formula, space group, functional, remark, formation energy referenced to the Pm-3m phases of Sr3CaO4 and Sr3CaS4 [meV per atom]
tetragonal Sr3CaS3O, P4/mmm, MACE-MPA-0 (machine-learned potential), doubtful: the cell and its end members may not have kept one structure, 156.4